Q: What does PBEsol give for TaMo7N8 (space group P3m1) (remark: doubtful: it includes the strain energy of another functional's geometry)?
A: The formation enthalpy is -0.70 eV/atom.